{"formula": "BaZn3C4O12", "sg": "R32, No. 155", "xc": "r²SCAN", "ΔH_f [eV/atom]": -1.74}
{"formula": "Zn3Mg2Ba3", "sg": "Cmcm, No. 63", "xc": "r²SCAN", "g(E_F) [per eV per atom]": 0.63}
{"formula": "GaPd8Se2", "sg": "P-1, No. 2", "xc": "r²SCAN", "selenium 4p occupation number per atom": 4.2, "centroid of the occupied Se 4p PDOS (E_F = 0) [eV]": -5.54}
{"formula": "Hg3Tl4O2", "sg": "C2/m", "xc": "r2SCAN+rVV10", "mercury 5d occupation number per atom": 9.9, "centroid of the occupied Hg 5d PDOS (E_F = 0) [eV]": -6.82, "thallium 6s occupation number per atom": 1.6, "centroid of the occupied Tl 6s PDOS (E_F = 0) [eV]": -4.88, "thallium 6p occupation number per atom": 1.3, "centroid of the occupied Tl 6p PDOS (E_F = 0) [eV]": -3.38}
{"formula": "Mg11Ba6F34", "sg": "P-1, No. 2", "xc": "r²SCAN", "ΔH_f [eV/atom]": -3.97}
{"formula": "TlScSeS", "sg": "R3m", "xc": "r2SCAN+rVV10", "hole effective mass in the ab plane [m_0]": 0.72, "hole mass parallel to the c-axis [m_0]": 0.16}
{"formula": "Ni4GeP", "sg": "Pnma, No. 62", "xc": "r²SCAN", "absorption cross section per particle volume (C_abs/V) for a small sphere immersed in water, 400 to 700 nm [μm²/μm³]": 17, "absorption cross section per particle volume (C_abs/V) for a small sphere immersed in water, 700 to 1350 nm [μm²/μm³]": 4.0}
{"formula": "6H-rubidium zinc fluoride", "xc": "r²SCAN", "conduction-band density-of-states effective mass [m_0]": 0.48, "effective density of states in the conduction band at 300 K [per cm³]": 8.3e+18, "energy separation to the next conduction band [eV]": 0.60, "hole mass [m_0]": 6.2, "m*_DOS,h [m_0]": 18, "valence-band effective DOS at 300 K [per cm³]": 2e+21}
{"formula": "GaAuCu14", "sg": "Amm2, No. 38", "xc": "r²SCAN", "average partial charge on copper by Bader partitioning [e]": 0.02, "average partial charge on gold by Bader partitioning [e]": -0.68, "average partial charge on gallium by Bader partitioning [e]": 0.39}
{"formula": "Ba2MgBiSb", "sg": "Cmc21", "xc": "GW (G0W0 from r2SCAN)", "theoretical minimum direct band gap [eV]": 1.53, "QP weight at the VBM": 0.76, "QP renormalization factor Z_CBM": 0.77, "bandgap calculated with spin–orbit coupling (SOC) [eV]": 1.19, "theoretical minimum direct band gap with spin-orbit coupling [eV]": 1.23}
{"formula": "VNbBaO6", "sg": "P3, No. 143", "xc": "r²SCAN", "electron effective mass in the ab plane [m_0]": 10, "electron effective mass along [001] [m_0]": 34}
{"formula": "VCs3OF5", "sg": "I4mm, No. 107", "xc": "r2SCAN+U", "mean atoms-in-molecules (AIM) basin volume for Cs [Å^3]": 35.2, "mean atoms-in-molecules (AIM) basin volume for V [Å^3]": 6.9, "mean atoms-in-molecules (AIM) basin volume for O [Å^3]": 17.6, "mean atoms-in-molecules (AIM) basin volume for F [Å^3]": 15.9}
{"formula": "Ni2TiP2", "sg": "P-3m1, No. 164", "xc": "r²SCAN", "titanium 3d occupation number per atom": 3.0, "centroid of the occupied Ti 3d PDOS (E_F = 0) [eV]": -2.47, "nickel 3d occupation number per atom": 8.8, "centroid of the occupied Ni 3d PDOS (E_F = 0) [eV]": -2.69, "phosphorus 3p occupation number per atom": 3.9, "centroid of the occupied P 3p PDOS (E_F = 0) [eV]": -4.79}
{"formula": "In2Li3", "sg": "R-3m, No. 166", "xc": "r²SCAN", "K_0 [GPa]": 34}
{"formula": "Lu7GdO12", "sg": "I212121, No. 24", "xc": "r²SCAN", "valence-band effective DOS at 300 K [per cm³]": 1.8e+20, "spacing between the uppermost valence band and the next one of like spin [eV]": 0.00, "splitting between the highest spin-up and highest spin-down valence states [eV]": 0.06}
{"formula": "NiCu3", "sg": "Pm-3m", "xc": "r²SCAN", "L* (CIELAB colour)": 84, "a*": -4, "CIELAB yellow-blue coordinate b*": 2, "chroma (C*_ab)": 4}
{"formula": "RhTlK2Br6", "sg": "R-3, No. 148", "xc": "r2SCAN+rVV10", "hole effective mass in the ab plane [m_0]": 5.4, "hole mass parallel to the c-axis [m_0]": 4.5}
{"formula": "CuNi2Ge4O12", "sg": "P-1", "xc": "HSE06", "theoretical minimum direct band gap [eV]": 1.11}
{"formula": "Ni5LiNa4O10", "sg": "C2/m, No. 12", "xc": "r2SCAN+U", "volume per atom [A^3/atom]": 9.6}
{"formula": "Ba7SrAu3", "sg": "Cm", "xc": "r2SCAN+rVV10", "density of states at the Fermi level with spin-orbit coupling [per eV per atom]": 0.74}
{"formula": "PdBaSi2", "sg": "Cmcm, No. 63", "xc": "r²SCAN", "volume per atom [A^3/atom]": 22.1}
{"formula": "U2PaTl2Se6", "sg": "C2/m, No. 12", "xc": "r2SCAN+rVV10", "opposite-spin valence band edge below the VBM [eV]": 1.49, "energy separation between the spin-up and spin-down conduction band minima [eV]": 0.41}
{"formula": "Bi2Pd3Sr2", "sg": "C2/m, No. 12", "xc": "r2SCAN+rVV10", "L* (CIELAB colour)": 74, "a*": -1, "CIELAB yellow-blue coordinate b*": 4, "chroma (C*_ab)": 4}
{"formula": "RhKAs2O7", "sg": "P-1, No. 2", "xc": "HSE06", "theoretical electronic band gap [eV]": 3.44}